Computed values

r2SCAN gives Si6TiV2 (space group C222) a shear elastic modulus of 151 GPa, a modulus of elasticity of 353 GPa, a Poisson's ratio σ of 0.16, a ρ of 4.53 g/cm³, a B of 174 GPa and a universal anisotropy index A^U of 0.12.
r2SCAN predicts that HfZn22 (space group Fd-3m) has a shear elastic modulus of 52.7 GPa, a modulus of elasticity of 134 GPa, a Poisson's ratio σ of 0.27, a ρ of 8.01 g/cm³, a B of 97.6 GPa and a universal anisotropy index A^U of 0.06.
r2SCAN+U predicts that B4O12SrTi3 (space group C2) has a shear elastic modulus of 57.6 GPa, a modulus of elasticity of 154 GPa, a Poisson's ratio σ of 0.34, a ρ of 3.69 g/cm³, a B of 144 GPa and a universal anisotropy index A^U of 1.6.
r2SCAN gives Ni5Pt7 (space group Pmm2) a shear elastic modulus of 92.6 GPa, a modulus of elasticity of 244 GPa, a Poisson's ratio σ of 0.32, a ρ of 16.8 g/cm³, a B of 225 GPa and a universal anisotropy index A^U of 0.47.